Relaxed structures from a DFT study of interstitial Si at the C core of the basal 90° Shockley partial in SiC (P63mc)

They can include metastable forms and reference structures, such as a clean host or a free molecule. Learned potentials proposed many of the starting structures, and made any amorphous part.

The defect in the dipole's cell (C448Si449, charge +2), relaxed in r2SCAN:
897
Lattice="19.5304 -20.1947 -1.4829 17.7455 20.1947 1.5496 0 0 12.3107" pbc="T T T"
C 6.952 -3.108 -0.092
Si 5.189 -2.639 -0.058
C 19.093 -17.977 0.009
Si 20.885 -17.344 0.026
C 20.987 -15.457 0.026
C 15.691 -15.423 0.003
Si 17.463 -14.8 0.016
Si 22.778 -14.824 0.032
C 17.502 -12.908 0.026
C 22.82 -12.928 0.04
Si 15.738 -12.27 0.02
Si 21.044 -12.289 0.037
Si 26.398 -12.322 0.046
C 10.431 -10.402 0.014
C 15.736 -10.39 0.028
C 21.055 -10.397 0.045
Si 13.964 -9.767 0.023
Si 19.275 -9.762 0.04
C 8.644 -7.938 -0.002
C 13.939 -7.885 0.029
C 19.253 -7.867 0.049
Si 10.41 -7.32 0.015
Si 15.699 -7.253 0.04
C 10.387 -5.447 0.02
C 31.798 -5.321 0.037
Si 6.917 -4.95 -0.034
Si 12.129 -4.78 0.036
Si 28.172 -4.58 0.04
C 12.055 -2.887 0.05
C 33.713 -2.816 0.017
C 28.164 -2.605 0.007
Si 10.297 -2.297 0.034
Si 31.946 -2.152 -0.006
C 26.402 -10.408 0.053
Si 24.622 -9.756 0.053
C 24.616 -7.841 0.063
C 29.967 -7.83 0.053
Si 21.025 -7.236 0.059
Si 26.397 -7.184 0.066
C 15.645 -5.368 0.053
C 20.972 -5.345 0.074
C 26.381 -5.264 0.079
Si 17.398 -4.727 0.065
Si 22.741 -4.699 0.086
C 17.287 -2.835 0.081
C 22.629 -2.805 0.114
Si 15.497 -2.215 0.076
Si 20.805 -2.192 0.1
Si 26.226 -2.079 0.13
Si 5.833 -0.5 0.089
C 10.094 -0.404 0.053
C 15.289 -0.328 0.098
C 20.595 -0.308 0.118
Si 13.477 0.292 0.109
Si 18.796 0.32 0.097
Si 24.058 0.366 0.185
C 25.849 -0.224 0.297
C 7.382 -0.568 1.145
C 29.613 -0.196 1.312
Si 7.726 -2.409 1.444
Si 31.397 0.387 1.442
Si 18.236 -17.333 1.549
Si 14.834 -14.771 1.542
Si 7.766 -7.361 1.542
C 7.766 -5.499 1.527
C 4.34 -2.97 1.538
C 30.985 -2.762 1.545
Si 2.632 -2.254 1.518
Si 29.197 -2.052 1.509
C 2.777 -0.342 1.529
C 34.842 -0.297 1.526
C 4.918 2.209 1.509
C 31.584 2.276 1.513
Si 6.823 2.751 1.463
Si 33.355 2.884 1.535
Si 28.17 3.025 1.529
C 6.84 4.655 1.496
C 28.185 4.874 1.543
Si 8.652 5.292 1.545
Si 29.952 5.458 1.545
C 8.647 7.215 1.546
C 12.21 9.779 1.549
Si 10.431 10.437 1.542
C 15.785 12.302 1.538
C 21.082 12.256 1.546
Si 22.854 12.839 1.547
Si 17.563 12.911 1.54
Si 12.232 12.971 1.533
C 22.871 14.716 1.533
C 17.611 14.806 1.529
Si 19.391 15.411 1.533
Si 14.077 15.479 1.52
C 19.496 17.317 1.525
Si 17.753 17.978 1.515
C 23.661 -15.467 1.574
C 18.331 -15.444 1.556
Si 20.111 -14.813 1.567
C 25.498 -12.959 1.581
C 14.859 -12.887 1.556
C 20.156 -12.918 1.574
Si 13.094 -12.261 1.551
Si 18.385 -12.282 1.568
Si 23.719 -12.302 1.583
C 13.087 -10.391 1.558
C 18.391 -10.395 1.576
C 23.729 -10.4 1.59
Si 11.312 -9.788 1.553
Si 16.615 -9.761 1.57
Si 21.945 -9.761 1.587
Si 27.292 -9.755 1.596
C 11.294 -7.916 1.551
C 16.589 -7.872 1.578
C 21.93 -7.859 1.597
C 27.293 -7.828 1.602
Si 13.051 -7.278 1.565
Si 18.355 -7.243 1.588
Si 23.708 -7.216 1.604
Si 29.073 -7.175 1.591
C 13.007 -5.398 1.574
C 18.298 -5.356 1.602
C 23.667 -5.318 1.62
C 29.084 -5.241 1.581
Si 9.512 -4.844 1.552
Si 14.75 -4.742 1.59
Si 20.059 -4.718 1.614
Si 25.445 -4.651 1.628
Si 30.91 -4.663 1.573
C 9.478 -2.952 1.561
C 14.644 -2.848 1.606
C 19.944 -2.825 1.634
Si 12.859 -2.245 1.606
Si 18.139 -2.203 1.622
Si 34.633 -2.192 1.556
C 17.943 -0.317 1.633
Si 16.137 0.312 1.63
Si 36.626 0.328 1.561
C 10.544 2.125 1.593
C 15.967 2.204 1.608
C 21.267 2.225 1.626
C 26.437 2.391 1.634
Si 12.349 2.789 1.599
Si 17.729 2.836 1.61
Si 23.002 2.873 1.634
C 12.265 4.685 1.574
C 17.636 4.724 1.593
C 22.936 4.758 1.603
Si 14.05 5.339 1.58
Si 19.399 5.359 1.595
Si 24.676 5.43 1.592
C 14.007 7.243 1.566
C 19.35 7.251 1.577
C 24.652 7.302 1.574
C 29.959 7.329 1.56
Si 12.22 7.871 1.56
Si 17.569 7.871 1.572
Si 22.877 7.886 1.575
Si 28.186 7.93 1.559
C 17.548 9.76 1.558
C 22.858 9.76 1.562
Si 15.774 10.401 1.552
Si 21.084 10.372 1.559
Si 26.401 10.386 1.56
C 25.355 -2.751 1.665
Si 23.495 -2.162 1.658
C 12.573 -0.363 1.662
C 23.233 -0.283 1.709
Si 10.71 0.232 1.7
Si 21.438 0.334 1.661
Si 4.481 0.383 1.658
Si 26.627 0.545 1.879
Si 7.196 0.219 2.835
Si 28.827 0.552 2.815
C 6.931 -3.008 3.01
C 32.218 -0.264 2.998
C 7.649 2.084 2.997
C 2.229 2.202 3.048
C 29.011 2.398 3.048
Si 5.943 5.325 3.048
C 19.097 -17.975 3.091
Si 20.893 -17.347 3.109
C 20.989 -15.458 3.108
C 15.69 -15.421 3.081
Si 17.462 -14.799 3.093
Si 22.782 -14.829 3.119
C 17.501 -12.907 3.104
C 22.822 -12.93 3.123
Si 15.737 -12.27 3.097
Si 21.045 -12.29 3.117
Si 26.397 -12.325 3.129
C 10.433 -10.403 3.09
C 15.736 -10.391 3.105
C 21.055 -10.398 3.123
C 26.401 -10.409 3.133
Si 13.963 -9.768 3.099
Si 19.275 -9.762 3.118
Si 24.622 -9.755 3.132
C 8.646 -7.947 3.08
C 13.938 -7.886 3.103
C 19.252 -7.867 3.126
C 24.616 -7.841 3.141
C 29.967 -7.83 3.131
Si 10.411 -7.328 3.086
Si 15.697 -7.253 3.115
Si 21.025 -7.236 3.136
Si 26.397 -7.184 3.144
C 10.388 -5.462 3.086
C 15.643 -5.368 3.127
C 31.797 -5.321 3.115
Si 6.897 -4.878 3.053
Si 12.127 -4.795 3.115
Si 17.396 -4.727 3.14
Si 28.172 -4.58 3.117
C 12.053 -2.907 3.134
C 33.711 -2.816 3.098
C 28.164 -2.606 3.084
Si 5.242 -2.292 3.051
Si 15.489 -2.215 3.148
Si 31.945 -2.151 3.074
C 5.399 -0.373 3.076
Si 1.973 0.312 3.082
Si 34.008 0.349 3.058
C 13.274 2.177 3.14
C 34.2 2.238 3.077
Si 9.556 2.681 3.104
Si 15.052 2.821 3.14
Si 4.04 2.851 3.068
Si 30.766 2.948 3.057
C 9.536 4.616 3.095
C 14.958 4.711 3.122
C 20.294 4.734 3.138
C 25.556 4.834 3.132
C 30.816 4.822 3.081
Si 11.339 5.298 3.106
Si 16.732 5.351 3.126
Si 22.046 5.376 3.137
Si 27.309 5.471 3.091
C 11.32 7.218 3.096
C 16.683 7.248 3.112
C 22.006 7.263 3.117
C 27.303 7.333 3.097
Si 9.541 7.865 3.087
Si 14.897 7.872 3.105
Si 20.228 7.871 3.114
Si 25.528 7.913 3.108
C 9.54 9.783 3.081
C 14.883 9.769 3.092
C 20.205 9.754 3.101
C 25.516 9.777 3.101
Si 13.105 10.416 3.086
Si 18.432 10.386 3.094
Si 23.74 10.372 3.1
C 23.736 12.247 3.089
C 13.117 12.325 3.075
C 18.437 12.28 3.081
Si 14.905 12.937 3.075
Si 20.209 12.878 3.084
C 14.953 14.834 3.063
C 20.242 14.765 3.075
Si 22.013 15.33 3.093
Si 16.746 15.45 3.067
C 16.858 17.351 3.056
C 20.972 -5.345 3.151
C 26.381 -5.264 3.157
Si 22.742 -4.699 3.163
C 17.282 -2.834 3.155
C 22.629 -2.805 3.191
Si 10.284 -2.361 3.152
Si 20.806 -2.192 3.175
Si 26.226 -2.079 3.207
C 15.269 -0.329 3.165
C 20.598 -0.308 3.192
Si 13.44 0.284 3.185
Si 18.8 0.321 3.168
C 18.63 2.213 3.151
C 23.879 2.257 3.18
Si 20.379 2.848 3.159
Si 25.579 2.971 3.17
Si 24.059 0.366 3.262
C 9.836 -0.532 3.379
C 25.85 -0.223 3.375
C 8.234 -0.56 4.115
C 29.611 -0.196 4.391
Si 7.86 -2.393 4.495
Si 31.395 0.388 4.521
Si 18.235 -17.331 4.625
C 18.329 -15.442 4.633
Si 14.833 -14.771 4.62
Si 20.109 -14.813 4.645
C 14.859 -12.887 4.633
Si 13.094 -12.262 4.628
Si 18.384 -12.282 4.646
C 13.088 -10.392 4.636
Si 11.314 -9.791 4.629
Si 16.615 -9.761 4.647
C 11.296 -7.921 4.627
Si 7.763 -7.355 4.613
Si 13.053 -7.285 4.641
C 7.767 -5.494 4.593
C 13.013 -5.41 4.649
Si 9.531 -4.9 4.64
C 4.381 -2.903 4.59
C 30.983 -2.762 4.623
Si 2.657 -2.236 4.596
Si 34.635 -2.191 4.635
Si 29.196 -2.052 4.587
C 2.85 -0.335 4.607
C 34.849 -0.295 4.607
Si 4.649 0.291 4.62
Si 36.64 0.329 4.644
C 4.923 2.175 4.592
C 31.583 2.277 4.591
Si 6.775 2.771 4.552
Si 33.354 2.885 4.614
Si 28.17 3.025 4.606
C 6.829 4.668 4.587
C 12.258 4.676 4.649
C 28.185 4.874 4.62
Si 8.642 5.286 4.624
Si 29.953 5.458 4.623
C 8.646 7.212 4.624
C 14.004 7.24 4.643
C 29.959 7.329 4.637
Si 12.216 7.866 4.634
Si 17.569 7.873 4.649
Si 28.186 7.929 4.636
C 12.209 9.776 4.624
C 17.55 9.763 4.636
C 22.858 9.759 4.641
Si 10.431 10.436 4.619
Si 15.775 10.402 4.628
Si 21.086 10.377 4.637
Si 26.402 10.381 4.639
C 15.787 12.303 4.616
C 21.087 12.263 4.624
Si 17.566 12.915 4.618
Si 22.859 12.851 4.628
Si 12.232 12.972 4.611
C 22.881 14.724 4.621
C 17.614 14.81 4.608
Si 19.395 15.424 4.614
Si 14.076 15.479 4.599
C 19.501 17.327 4.608
Si 17.758 17.98 4.598
C 17.939 19.88 4.592
C 25.499 -12.966 4.668
C 20.154 -12.918 4.652
Si 23.721 -12.302 4.662
C 18.39 -10.395 4.653
C 23.73 -10.4 4.668
Si 21.946 -9.761 4.665
Si 27.293 -9.754 4.674
C 16.588 -7.872 4.654
C 21.93 -7.859 4.674
C 27.293 -7.828 4.68
Si 18.355 -7.244 4.665
Si 23.708 -7.216 4.682
Si 29.073 -7.175 4.669
C 18.298 -5.357 4.677
C 23.667 -5.318 4.698
C 29.084 -5.241 4.658
Si 14.754 -4.747 4.666
Si 20.06 -4.718 4.69
Si 25.445 -4.651 4.705
Si 30.909 -4.663 4.651
C 9.54 -3.064 4.673
C 14.653 -2.853 4.682
C 19.945 -2.826 4.709
C 25.355 -2.751 4.742
Si 12.87 -2.254 4.683
Si 18.142 -2.204 4.694
Si 23.495 -2.162 4.735
C 12.588 -0.369 4.741
C 17.952 -0.318 4.7
Si 16.151 0.311 4.688
Si 21.438 0.334 4.737
C 10.533 2.09 4.662
C 15.972 2.203 4.676
C 21.267 2.225 4.703
C 26.437 2.391 4.712
Si 12.337 2.777 4.666
Si 17.732 2.837 4.683
Si 23.003 2.873 4.711
C 17.637 4.724 4.668
C 22.936 4.758 4.68
Si 14.045 5.335 4.655
Si 19.399 5.36 4.671
Si 24.676 5.43 4.669
C 19.35 7.251 4.655
C 24.652 7.302 4.651
Si 22.877 7.886 4.653
C 23.233 -0.283 4.786
Si 10.712 0.192 4.829
Si 26.626 0.545 4.958
Si 7.511 0.218 5.841
Si 28.826 0.552 5.893
Si 6.923 -4.858 6.119
C 6.994 -2.974 6.066
Si 5.308 -2.276 6.097
C 5.62 -0.38 6.077
C 32.218 -0.263 6.076
Si 2.03 0.311 6.14
Si 34.008 0.35 6.134
C 7.715 2.098 6.053
C 2.243 2.199 6.134
C 29.01 2.398 6.125
Si 4.064 2.813 6.138
Si 30.765 2.948 6.135
C 4.14 4.705 6.143
Si 5.949 5.312 6.141
C 14.954 14.835 6.14
Si 16.748 15.453 6.145
C 16.859 17.352 6.136
C 19.097 -17.975 6.166
Si 20.892 -17.347 6.176
C 20.989 -15.458 6.184
C 15.689 -15.421 6.158
Si 17.46 -14.798 6.171
Si 22.78 -14.826 6.186
C 17.501 -12.907 6.182
C 22.82 -12.929 6.196
Si 15.737 -12.27 6.175
Si 21.044 -12.289 6.193
Si 26.4 -12.324 6.207
C 10.433 -10.403 6.169
C 15.737 -10.391 6.183
C 21.055 -10.397 6.2
C 26.402 -10.408 6.211
Si 13.964 -9.769 6.177
Si 19.274 -9.762 6.195
Si 24.623 -9.755 6.21
C 8.647 -7.946 6.154
C 13.938 -7.888 6.183
C 19.252 -7.867 6.204
C 24.616 -7.84 6.219
C 29.967 -7.829 6.208
Si 10.418 -7.344 6.171
Si 15.698 -7.255 6.193
Si 21.025 -7.236 6.214
Si 26.397 -7.184 6.221
C 10.405 -5.49 6.178
C 15.647 -5.372 6.204
C 20.972 -5.345 6.228
C 26.381 -5.264 6.235
C 31.797 -5.321 6.193
Si 12.144 -4.813 6.195
Si 17.4 -4.729 6.216
Si 22.741 -4.699 6.241
Si 28.172 -4.58 6.195
C 12.097 -2.933 6.219
C 17.293 -2.837 6.23
C 33.71 -2.816 6.175
C 28.163 -2.605 6.162
Si 10.342 -2.409 6.231
Si 15.506 -2.218 6.219
Si 31.944 -2.151 6.151
C 15.317 -0.331 6.223
Si 13.518 0.288 6.223
Si 18.801 0.32 6.243
C 13.295 2.18 6.199
C 18.63 2.212 6.227
C 34.199 2.239 6.154
Si 9.595 2.707 6.168
Si 15.064 2.827 6.208
Si 20.379 2.847 6.236
Si 25.578 2.971 6.248
C 9.552 4.63 6.17
C 14.964 4.716 6.196
C 20.294 4.733 6.215
C 25.556 4.834 6.21
C 30.815 4.822 6.158
Si 11.349 5.307 6.182
Si 16.736 5.354 6.201
Si 22.046 5.376 6.214
Si 27.309 5.471 6.169
C 11.324 7.224 6.174
C 16.685 7.25 6.188
C 22.006 7.262 6.195
C 27.303 7.334 6.174
Si 9.542 7.865 6.162
Si 14.899 7.874 6.179
Si 20.229 7.873 6.192
Si 25.528 7.911 6.186
C 9.54 9.784 6.158
C 14.884 9.771 6.167
C 20.207 9.757 6.178
C 25.515 9.774 6.179
Si 13.106 10.416 6.161
Si 18.436 10.392 6.171
Si 23.741 10.372 6.178
C 23.737 12.246 6.165
C 13.118 12.326 6.151
C 18.445 12.288 6.159
Si 14.906 12.938 6.152
Si 20.219 12.896 6.16
C 20.261 14.788 6.151
Si 22.036 15.391 6.15
C 22.629 -2.805 6.268
Si 20.806 -2.192 6.252
Si 26.225 -2.079 6.285
C 20.598 -0.309 6.268
Si 24.057 0.366 6.34
C 23.878 2.257 6.258
C 9.981 -0.576 6.476
C 25.848 -0.224 6.453
C 8.453 -0.554 7.189
C 29.61 -0.196 7.468
C 4.389 -2.911 7.627
Si 7.894 -2.375 7.567
Si 4.8 0.263 7.642
Si 31.394 0.388 7.597
Si 6.864 2.709 7.641
Si 18.233 -17.331 7.699
C 23.671 -15.473 7.719
C 18.329 -15.443 7.71
Si 14.833 -14.771 7.698
Si 20.108 -14.813 7.719
C 25.503 -12.971 7.742
C 14.86 -12.888 7.711
C 20.154 -12.918 7.729
Si 13.095 -12.263 7.707
Si 18.384 -12.282 7.723
Si 23.723 -12.306 7.737
C 13.089 -10.393 7.715
C 18.39 -10.395 7.731
C 23.731 -10.403 7.745
Si 11.316 -9.794 7.711
Si 16.615 -9.761 7.725
Si 21.946 -9.762 7.742
C 11.3 -7.926 7.714
C 16.588 -7.872 7.733
Si 7.766 -7.355 7.685
Si 13.056 -7.286 7.725
Si 18.355 -7.244 7.743
Si 29.074 -7.174 7.746
C 7.774 -5.49 7.665
C 13.021 -5.411 7.736
C 29.084 -5.241 7.736
Si 9.541 -4.903 7.721
Si 14.764 -4.751 7.746
Si 30.909 -4.663 7.728
C 30.983 -2.762 7.7
Si 2.668 -2.239 7.655
Si 34.636 -2.191 7.709
Si 29.196 -2.052 7.664
C 2.942 -0.341 7.667
C 34.853 -0.295 7.68
Si 36.645 0.331 7.706
C 4.991 2.144 7.687
C 10.602 2.117 7.71
C 31.582 2.277 7.668
Si 12.381 2.804 7.729
Si 33.352 2.886 7.69
Si 28.17 3.025 7.684
C 6.857 4.632 7.676
C 12.28 4.695 7.724
C 17.639 4.725 7.745
C 28.185 4.874 7.698
Si 8.658 5.292 7.7
Si 14.06 5.347 7.73
Si 19.4 5.36 7.748
Si 24.675 5.43 7.747
Si 29.952 5.458 7.701
C 8.649 7.216 7.701
C 14.011 7.248 7.72
C 19.351 7.252 7.732
C 24.652 7.301 7.729
C 29.959 7.329 7.715
Si 12.222 7.874 7.709
Si 17.571 7.875 7.725
Si 22.877 7.885 7.731
Si 28.187 7.93 7.714
C 12.211 9.781 7.7
C 17.551 9.765 7.711
C 22.858 9.758 7.717
Si 10.432 10.437 7.696
Si 15.776 10.404 7.704
Si 21.088 10.382 7.713
Si 26.401 10.381 7.715
C 15.789 12.305 7.692
C 21.093 12.271 7.7
Si 17.569 12.918 7.694
Si 22.865 12.866 7.697
Si 12.232 12.972 7.688
C 22.897 14.748 7.682
C 17.619 14.812 7.684
Si 19.4 15.43 7.685
Si 14.076 15.48 7.675
C 19.509 17.331 7.679
Si 17.768 17.983 7.672
C 17.973 19.882 7.669
Si 27.294 -9.753 7.751
C 21.93 -7.859 7.752
C 27.293 -7.827 7.757
Si 23.708 -7.216 7.76
C 18.299 -5.357 7.756
C 23.667 -5.318 7.776
Si 20.061 -4.719 7.769
Si 25.445 -4.651 7.783
C 9.556 -3.07 7.752
C 14.68 -2.86 7.761
C 19.948 -2.826 7.787
C 25.354 -2.751 7.82
Si 12.914 -2.257 7.753
Si 18.146 -2.205 7.773
Si 23.493 -2.162 7.813
C 12.745 -0.366 7.772
C 17.958 -0.319 7.779
Si 10.973 0.224 7.807
Si 16.163 0.311 7.766
Si 21.435 0.333 7.816
C 15.974 2.204 7.753
C 21.265 2.225 7.782
C 26.436 2.391 7.79
Si 17.734 2.837 7.76
Si 23.001 2.873 7.789
C 22.935 4.758 7.758
C 23.231 -0.284 7.864
Si 26.626 0.545 8.036
Si 8.457 0.199 8.964
Si 28.826 0.552 8.971
C 6.958 -2.967 9.124
C 7.883 2.055 9.145
C 19.096 -17.977 9.237
C 15.69 -15.422 9.236
Si 17.461 -14.799 9.248
C 10.434 -10.404 9.249
C 8.65 -7.947 9.226
Si 6.915 -4.874 9.182
C 28.163 -2.605 9.24
Si 5.217 -2.405 9.191
Si 31.945 -2.151 9.228
C 32.218 -0.264 9.15
Si 2.02 0.307 9.172
Si 34.008 0.35 9.206
C 2.248 2.195 9.2
C 34.198 2.239 9.229
C 29.01 2.398 9.203
Si 4.063 2.849 9.18
Si 9.686 2.769 9.238
Si 30.765 2.948 9.212
C 9.587 4.665 9.243
C 30.815 4.822 9.236
Si 5.96 5.303 9.209
Si 27.309 5.471 9.247
Si 9.546 7.869 9.239
C 9.541 9.786 9.236
C 14.885 9.774 9.245
Si 13.107 10.419 9.238
Si 18.436 10.391 9.249
C 23.739 12.248 9.236
C 13.118 12.328 9.228
C 18.445 12.287 9.236
Si 14.907 12.938 9.228
Si 20.219 12.893 9.236
C 14.954 14.835 9.217
C 20.262 14.786 9.223
Si 22.038 15.376 9.207
Si 16.748 15.452 9.218
C 16.86 17.352 9.207
Si 20.888 -17.347 9.251
C 20.988 -15.46 9.256
Si 22.779 -14.827 9.26
C 17.501 -12.907 9.259
C 22.82 -12.931 9.272
Si 15.737 -12.27 9.253
Si 21.044 -12.289 9.269
Si 26.4 -12.321 9.281
C 15.737 -10.391 9.262
C 21.055 -10.398 9.278
C 26.403 -10.407 9.287
Si 13.964 -9.769 9.257
Si 19.274 -9.762 9.273
Si 24.623 -9.756 9.286
C 13.94 -7.888 9.265
C 19.252 -7.867 9.282
C 24.616 -7.84 9.296
C 29.967 -7.829 9.286
Si 10.419 -7.338 9.252
Si 15.7 -7.255 9.274
Si 21.025 -7.236 9.292
Si 26.397 -7.184 9.299
C 10.407 -5.477 9.262
C 15.649 -5.372 9.286
C 20.972 -5.345 9.306
C 26.381 -5.263 9.312
C 31.798 -5.321 9.27
Si 12.142 -4.793 9.271
Si 17.402 -4.729 9.297
Si 22.741 -4.699 9.319
Si 28.172 -4.58 9.273
C 12.089 -2.901 9.289
C 17.298 -2.838 9.312
C 22.628 -2.805 9.347
C 33.711 -2.817 9.25
Si 10.34 -2.316 9.265
Si 15.514 -2.218 9.304
Si 20.805 -2.192 9.332
C 5.379 -0.478 9.334
C 10.187 -0.415 9.333
C 15.335 -0.33 9.313
C 20.595 -0.309 9.349
Si 13.551 0.296 9.313
Si 18.796 0.319 9.327
C 13.305 2.188 9.282
C 18.627 2.212 9.307
C 23.878 2.257 9.336
Si 15.072 2.831 9.289
Si 20.377 2.847 9.315
Si 25.578 2.971 9.326
C 14.97 4.721 9.275
C 20.293 4.733 9.293
C 25.556 4.834 9.288
Si 11.375 5.331 9.258
Si 16.74 5.356 9.279
Si 22.046 5.376 9.293
C 11.334 7.238 9.251
C 16.687 7.252 9.265
C 22.005 7.262 9.273
C 27.303 7.334 9.252
Si 14.903 7.879 9.257
Si 20.229 7.873 9.268
Si 25.528 7.911 9.264
C 20.207 9.758 9.253
C 25.516 9.774 9.256
Si 23.741 10.373 9.252
Si 26.225 -2.079 9.363
Si 24.056 0.366 9.418
C 25.847 -0.224 9.53
C 7.674 -0.533 10.53
C 6.262 -0.401 10.488
C 29.612 -0.196 10.545
Si 4.436 0.436 10.615
C 7.775 -5.496 10.73
C 4.323 -3.016 10.698
Si 7.791 -2.476 10.689
Si 2.63 -2.277 10.745
Si 29.196 -2.052 10.742
Si 31.396 0.387 10.674
C 4.939 2.205 10.731
C 31.583 2.277 10.745
Si 6.91 2.685 10.701
C 6.863 4.616 10.739
C 22.891 14.73 10.749
C 19.508 17.327 10.744
Si 17.765 17.977 10.741
C 17.975 19.877 10.73
Si 18.234 -17.333 10.777
C 23.664 -15.473 10.798
C 18.33 -15.444 10.787
Si 14.834 -14.771 10.776
Si 20.11 -14.814 10.797
C 25.501 -12.967 10.811
C 14.859 -12.888 10.789
C 20.155 -12.919 10.806
Si 13.094 -12.262 10.785
Si 18.384 -12.282 10.801
Si 23.721 -12.305 10.812
C 13.088 -10.392 10.793
C 18.391 -10.395 10.809
C 23.73 -10.402 10.822
Si 11.314 -9.79 10.79
Si 16.615 -9.761 10.803
Si 21.946 -9.761 10.82
Si 27.294 -9.753 10.828
C 11.297 -7.919 10.794
C 16.589 -7.872 10.812
C 21.93 -7.859 10.83
C 27.293 -7.827 10.835
Si 7.769 -7.361 10.756
Si 13.053 -7.279 10.802
Si 18.355 -7.244 10.822
Si 23.708 -7.216 10.837
Si 29.074 -7.175 10.824
C 13.014 -5.398 10.813
C 18.299 -5.357 10.836
C 29.084 -5.241 10.814
Si 9.533 -4.864 10.782
Si 14.759 -4.745 10.825
Si 20.06 -4.718 10.848
Si 30.91 -4.663 10.806
C 9.524 -2.979 10.789
C 14.669 -2.853 10.84
C 30.984 -2.762 10.777
Si 12.899 -2.242 10.833
Si 34.636 -2.192 10.785
C 2.797 -0.361 10.796
C 34.851 -0.296 10.75
Si 36.64 0.329 10.781
C 10.616 2.157 10.803
C 15.969 2.205 10.839
Si 12.393 2.817 10.818
Si 17.731 2.837 10.843
Si 33.353 2.885 10.768
Si 28.17 3.024 10.762
C 12.289 4.706 10.804
C 17.637 4.725 10.825
C 22.935 4.758 10.836
C 28.185 4.874 10.776
Si 8.666 5.295 10.774
Si 14.066 5.352 10.81
Si 19.4 5.36 10.827
Si 24.675 5.43 10.825
Si 29.953 5.457 10.779
C 8.65 7.217 10.777
C 14.014 7.252 10.798
C 19.351 7.252 10.809
C 24.652 7.302 10.807
C 29.96 7.328 10.793
Si 12.226 7.879 10.789
Si 17.57 7.873 10.803
Si 22.877 7.886 10.808
Si 28.187 7.929 10.793
C 12.212 9.785 10.779
C 17.549 9.763 10.788
C 22.859 9.76 10.794
Si 10.432 10.438 10.774
Si 15.775 10.403 10.783
Si 21.087 10.377 10.79
Si 26.403 10.38 10.791
C 15.787 12.304 10.77
C 21.09 12.265 10.777
Si 17.566 12.914 10.771
Si 22.865 12.85 10.769
Si 12.233 12.972 10.766
C 17.615 14.81 10.759
Si 19.396 15.419 10.757
Si 14.077 15.479 10.752
C 23.667 -5.318 10.854
Si 25.445 -4.651 10.861
C 19.946 -2.826 10.868
C 25.354 -2.751 10.898
Si 18.144 -2.204 10.857
Si 23.493 -2.162 10.891
C 12.718 -0.353 10.853
C 17.95 -0.318 10.868
C 23.23 -0.283 10.942
Si 10.946 0.269 10.853
Si 16.151 0.312 10.863
Si 21.435 0.334 10.895
C 21.265 2.225 10.86
C 26.437 2.391 10.868
Si 23.001 2.873 10.867
Si 26.627 0.545 11.113
Si 28.827 0.552 12.048
C 32.22 -0.264 12.228
Si 8.368 0.223 12.163
C 7.86 2.088 12.242
Si 1.951 0.318 12.309
Si 34.01 0.348 12.284
C 2.227 2.201 12.276
C 34.2 2.238 12.307
C 29.011 2.398 12.281
Si 4.038 2.848 12.283
Si 9.665 2.781 12.324
Si 30.766 2.948 12.29
C 9.582 4.671 12.324
C 30.816 4.822 12.314
Si 5.952 5.31 12.274
Si 11.37 5.33 12.338
Si 27.309 5.471 12.324
C 11.333 7.238 12.328
C 16.685 7.25 12.344
C 27.303 7.333 12.33
Si 9.545 7.867 12.319
Si 14.901 7.876 12.338
Si 20.228 7.871 12.346
Si 25.528 7.913 12.342
C 9.541 9.785 12.313
C 14.884 9.772 12.325
C 20.205 9.755 12.331
C 25.516 9.777 12.334
Si 13.106 10.418 12.319
Si 18.431 10.384 12.327
Si 23.741 10.373 12.331
C 13.118 12.327 12.307
C 18.435 12.276 12.313
C 23.737 12.25 12.316
Si 14.906 12.937 12.307
Si 20.205 12.872 12.314
C 14.954 14.834 12.294
C 20.236 14.755 12.301
Si 22.005 15.302 12.28
Si 16.748 15.45 12.296
C 16.861 17.351 12.283
C 13.284 2.185 12.378
C 18.627 2.213 12.387
C 23.879 2.257 12.413
Si 15.06 2.826 12.376
Si 20.378 2.847 12.393
Si 25.579 2.971 12.403
C 14.964 4.717 12.356
C 20.293 4.733 12.371
C 25.556 4.834 12.366
Si 16.736 5.354 12.36
Si 22.046 5.376 12.37
C 22.005 7.263 12.35
C 17.93 19.878 13.817
